DFT results

HSE06 predicts that Ce substituting for Ac in AcIrH6 (space group R-3m) (1 in 4) has a calculated HOMO-LUMO energy gap ΔEHL of 3.654 eV, a total magnetization of the cell of 1 Bohr magnetons and a largest atomic spin magnetic moment of 0.978 Bohr magnetons.
HSE06 predicts that a neutral vacancy on the Pb sublattice (V(Pb)) (site 2 of 2) in orthorhombic Pb4CdS5 (space group Immm) (30-atom cell, from the pure elements) (remark: doubtful: it includes the strain energy of another functional's geometry) has a defect formation energy of 2.70 eV.
HSE03 gives a (10-10) slab of trigonal Fe7Co2 (space group P-3m1) (10.3 Å film) (remark: doubtful: it includes the strain energy of another functional's geometry) a surface energy σ of 2.40 J/m2.
r²SCAN+rVV10 predicts that a substitutional Pb impurity at the In site (Pb(In)) (next to 3 As and 1 Sb) in trigonal In2Al6AsSb7 (space group P3m1) (1 in 6) has a ΔE_sub of 1.19 eV.
HSE06+D3 predicts that rhombohedral HfS2 (space group R-3m) has an effective mass of electrons of 0.54 m₀.
SCAN predicts that Ga4Al4N7As (space group Cm) has a DOS within ~0.4 eV of EF of 0.033 states/eV per atom.
HSE06 predicts that a (100) slab of tetragonal AgTlI2 (space group I4/mcm) (12.3 Å film) has an average nearest-neighbor distance of 3.068 angstrom, a film thickness t from the outermost nuclear positions of 11.46 angstrom and a minimum interatomic distance of 2.852 angstrom.
r2SCAN gives orthorhombic Au2Ag5Al (space group Pbam) a DOS within ~0.4 eV of EF of 0.273 states/eV per atom.
BLYP predicts that a substitutional Si impurity at the In site (Si(In)) (6-fold site) in orthorhombic Ba2In2O5 (space group Ima2) (1 in 8) (remark: doubtful: it includes the strain energy of another functional's geometry) has a ΔE_sub of -1.64 eV.
HSE06 gives a substitutional C impurity at the N site (C(N)) (site 1 of 8) in trigonal TiMo3N4 (space group P3m1) (12.5% C) a DOS within ~0.4 eV of EF of 0.307 states/eV per atom.
PBEsol predicts that MnCo7 (space group Fm-3m) has a unit-cell parameter a of 6.937 angstrom.
MS0 predicts that a neutral La self-interstitial (La(i)) in tetragonal Mg2La2Sb2N (space group I4/mmm) (35-atom cell) has a DOS within ~0.4 eV of EF of 0.387 states/eV per atom.
SevenNet-0 (machine-learned potential) predicts that neutral Rh on the Cu site (Rh(Cu)) in tetragonal Ti2MnRh2CuGa2 (space group P-4m2) (32-atom cell, from the pure elements) has a defect formation energy of -1.21 eV.
optPBE-vdW predicts that tetragonal Ta4Ir5 (space group I4/mmm) has a DOS within ~0.4 eV of EF of 0.650 states/eV per atom.
r²SCAN+rVV10 predicts that a substitutional Mn impurity at the Ni site (Mn(Ni)) (site 4 of 5) in trigonal Co2Pd7Ni5 (space group P3m1) (6.67% Mn) has a DOS within ~0.4 eV of EF of 1.037 states/eV per atom, an electron spin polarization in an energy window around EF of -64.68 %, a total magnetization of the cell of 33.81 Bohr magnetons and a largest atomic spin magnetic moment of 3.913 Bohr magnetons.
PET-MAD-S 1.6 (machine-learned potential) predicts that HfZrSbAs (space group P-3m1) has an arithmetic mean of the Voigt and Reuss shear moduli of 58.52 GPa, a Young's modulus (Voigt–Reuss–Hill average) of 148.6 GPa, a C11 of 155.4 GPa, a C12 of 70.41 GPa, a C13 of 89.51 GPa and a C33 of 163.7 GPa.
HSE06 gives a substitutional N impurity at the O site (N(O)) (site 2 of 3) in monoclinic SrVP2O8 (space group C2/m) (1 in 24) (remark: doubtful) a calculated largest energy gap near the Fermi level of 1.491 eV.
PBEsol predicts that a (110) slab of orthorhombic Fe3PtPd2 (space group Pmmm) (6.5 Å film) (remark: doubtful) has an electron spin polarization in an energy window around EF of -58.27 %.
r2SCAN predicts that a substitutional Bi impurity at the Sb site (Bi(Sb)) in trigonal CsNaCd2Sb2 (space group P-3m1) (1 in 8) has a unit-cell parameter a of 4.892 angstrom, a unit-cell parameter c of 9.587 angstrom, an average bond length at the dopant site (3 nearest neighbors) of 2.931 angstrom and a change in average atomic volume of 0.741 %.
rVV10 predicts that a neutral vacancy on the S sublattice (V(S)) in orthorhombic SnSCNF (space group Pnma) (40-atom cell) has a mean outward displacement of first-shell atoms from the defect site of -0.233 angstrom and a largest displacement of a host atom of 0.605 angstrom.
BLYP predicts that a (100) slab of tetragonal CaRhSb2 (space group P4/nmm) (6.5 Å film) has a surface energy σ of 0.56 J/m2.
HSE06 gives neutral Br on the I site (Br(I)) in monoclinic Mn2Cl2BrI (space group Cm) (24-atom cell, from the pure elements) (remark: doubtful: it includes the strain energy of another functional's geometry) a defect formation energy of -0.77 eV.
r2SCAN predicts that orthorhombic ordered AlAs0.6Sb0.4 (space group Imm2) has a calculated lowest direct bandgap of 1.056 eV.
PBEsol predicts that a (001) slab of orthorhombic RbSrCl3 (space group Pnma) (15.2 Å film) has a surface energy σ of 0.26 J/m2.